First-principles data

* 4H-silicon carbide, Ni_Si center, 4H, q = -2, S = 1, Si(h) site, approx. C_3v: DD-PBE0 on HSE06 geometries total spin population on the C atoms 0.46 electrons, total spin population on the Ni atoms 1.41 electrons, total spin population on the Si atoms 0.12 electrons